Calculated properties

| Crystal | Space group | Theory | Remark | Formation energy referenced to the Fm-3m phases of Ba2ZrTiO6 and Sr2ZrTiO6 [meV atom⁻¹] |
|---|---|---|---|---|
| BaSrZrTiO6 | F-43m, No. 216 | PBE0 | doubtful: it includes the strain energy of another functional's geometry | 4.400 |